{"compound": "Ce(AsO4)F", "space_group": "Pnma", "system": "element: O, hole: whole", "method": "r2SCAN, with a whole hole", "energy of the first inflection in the oxygen K-edge XANES in the full core-hole (FCH) approximation [eV]": 529.6, "photon energy of the first O K-edge NEXAFS peak (FCH) [eV]": 530.0, "σ_abs at the first O K-edge XAS peak (FCH) [Mb]": 0.311, "energy of the strongest O K-edge peak (full core hole) [eV]": 532.3}
{"compound": "HfTeO5", "space_group": "C2/c", "system": "element: O, hole: whole", "method": "r2SCAN, with a whole hole", "energy of the first inflection in the oxygen K-edge XANES in the full core-hole (FCH) approximation [eV]": 530.6, "photon energy of the first O K-edge NEXAFS peak (FCH) [eV]": 531.3, "σ_abs at the first O K-edge XAS peak (FCH) [Mb]": 0.506, "energy of the strongest O K-edge peak (full core hole) [eV]": 537.3}